Computed values

Formula	Case	Functional	Remark	Mean net Bader charge on the cations of cation layer 13 [e]	Mean net Bader charge on the cations of cation layer 14 [e]	Mean net Bader charge on the cations of cation layer 15 [e]	Mean net Bader charge on the cations of cation layer 16 [e]	Mean net Bader charge on the cations of cation layer 17 [e]
a shorted capacitor of tetragonal (P4mm) PbZr0.5Ti0.5O3 (001) between Pd(001) electrodes	17 cation planes thick, ending in (Zr,Ti)O2, ordered alloy, fcc Pd strained to fit the film, abrupt single-domain model, planes counted from the interface that the polarization points away from	r2SCAN+rVV10	not checked against measurements	2.46	1.40	2.46	1.40	2.26